DFT results

Compound, Symmetry, Case, Method, Remark, Result
monoclinic InP3O9, #9, temperature: 300 K, DFT (r2SCAN), -, median heat-carrier MFP 17 nm; v_median of heat-carrying phonons 2.5 km/s; median lifetime of the phonons responsible for heat conduction 6.2 ps
hexagonal SnSrSi3O9, #188, -, DFT (r2SCAN), -, powder d_eff 0.39 pm/V; largest second-harmonic generation d coefficient for all-parallel polarisations 0.57 pm/V; Miller coefficient 0.078 pm/V
cubic Fr2AgCmCl6, #225, -, r²SCAN+rVV10, -, 1D u_rms(Fr) at 0 K 0.047 Å; 1D u_rms(Ag) at 0 K 0.049 Å; Cm RMS displacement per Cartesian direction at 0 K 0.035 Å; 1D u_rms(Cl) at 0 K 0.072 Å
triclinic ordered SrHf0.75Zr0.25O3, #2, free holes, r²SCAN with spin–orbit coupling, -, Seebeck coefficient α for a doping density of 1e+18/cm³ at 300 K 795 uV/K; Seebeck coefficient α for a doping density of 1e+19/cm³ at 300 K 597 uV/K; Seebeck coefficient α for a doping density of 1e+20/cm³ at 300 K 400 uV/K; Seebeck coefficient α for a doping density of 1e+21/cm³ at 300 K 209 uV/K
tetragonal Ni4DyAs2, #136, -, DFT (r2SCAN), -, Drude plasma frequency 2.8 eV; ⟨v_F²⟩^(1/2) 0.26 ×10⁶ m/s; logarithmic moment ωln of the Eliashberg function 17 meV; root-mean-square phonon energy ħω_2 weighted by electron–phonon coupling 20 meV; product λ⟨ω²⟩ of electron-phonon coupling strength and mean-square phonon energy 99 meV²; median phonon energy weighted by α²F(ω)/ω 18 meV
tetragonal Ag2Sc, #139, -, DFT (r2SCAN), -, superconducting critical temperature Tc at μ* = 0.10 0.00 K; superconducting critical temperature Tc at μ* = 0.16 0.00 K
In(IO3)3, P63, at 600 K, DFT (r2SCAN), -, κ_lat (a axis) 0.75 W m-1 K-1; κph ∥ b 0.75 W m-1 K-1; κ_lat (c axis) 0.65 W m-1 K-1
GdOCl, P4/nmm, at 300 K, DFT (r2SCAN), -, "v_median of heat carriers along the axis of largest κ 2.2 km/s; median phonon lifetime (heat-carrying modes, κ_max direction) 4.6 ps"
hexagonal GaSr3Na3P4, #186, -, DFT (r2SCAN), -, no 2.539; n (E ∥ c) 2.649
trigonal Sc2Te3, #163, free holes, HSE06 with spin–orbit coupling, -, Seebeck coefficient α for a doping density of 1e+18/cm³ at 900 K 239 uV/K; Seebeck coefficient α for a doping density of 1e+19/cm³ at 900 K 279 uV/K; Seebeck coefficient α for a doping density of 1e+20/cm³ at 900 K 143 uV/K
Sr2CoSbO6, C2/m, -, r²SCAN+U, -, calculated direct band gap 1.60 eV; calculated band gap in the presence of spin-orbit coupling 1.57 eV
hexagonal TaBaSe3, #194, -, r²SCAN with spin–orbit coupling, "The undoped crystal's own electrons and holes change the coefficient by 10 μV/K or more up to 10²¹ per cm³ at 300 K, up to 10²¹ at 600 K and up to 10²¹ at 900 K, and the second set's often at heavier doping and lower temperature too. Those values, of which some even have their sign reversed, hang on the overlap, and on giving electrons and holes the same relaxation time. r2SCAN can close a real gap", carrier concentration n = p in the undoped material at 300 K 7.6e+20 cm⁻³; carrier concentration n = p in the undoped material at 600 K 8e+20 cm⁻³; carrier concentration n = p in the undoped material at 900 K 8.7e+20 cm⁻³